TASK run on C_O point defect close to the interface of amorphous SiO2 on amorphous InGaZnO4, 2.2 Å from interface 2 on the amorphous InGaZnO4 side (remark: one site in one model; a metastable level in HSE06; the glass itself may hold the carrier; includes a wider rearrangement of the stack; an unsure charge correction; the same calculation in HSE06 missed its lab check) finished: (+3/+2) charge transition level above the VBM of amorphous InGaZnO4 = 0.35 eV
TASK run on Mg on Al's site near the interface of amorphous Al2O3 on amorphous InGaZnO4, 0.5 Å into the amorphous Al2O3 from interface 2, at a site bonded to 4 O (remark: one site in one model; a metastable level in HSE06; the glass itself may hold the carrier; not converged with the cell's size; the same calculation in HSE06 missed its lab check) finished: (0/-1) charge transition level above the VBM of amorphous InGaZnO4 = 0.42 eV
r2SCAN run on substitutional C on an O site with added H near the amorphous HfO2/amorphous InGaZnO4 interface, 0.9 Å from interface 1 on the amorphous InGaZnO4 side (remark: one site in one model; the glass itself may hold the carrier; the passivant doesn't stay bonded at the defect; includes a wider rearrangement of the stack; an unsure charge correction; its depth differs with its charge; the same calculation in HSE06 missed its lab check) finished: (+7/+5) charge transition level above the VBM of amorphous InGaZnO4 = 0.70 eV